Task: estimate the DFT-r2SCAN result for CaZnPN (P4/nmm) (using the CaNiPN cell parameters).
Answer: average nearest-neighbor distance ⟨dNN⟩ 1.942 Å and mean distance d_avg of the 4 nearest atoms from the Zn site 2.308 Å

Q: What does DFT-r2SCAN give for orthorhombic zirconium(IV) molybdate (uniaxial strain ∥ [010]: +2%, transverse dimensions constant)?
A: The average nearest-neighbor distance ⟨dNN⟩ is 1.783 Å, the minimum distance from Zr to its nearest neighbors is 2.056 Å and the longest Zr–X distance (X = first-shell neighbor) is 2.115 Å.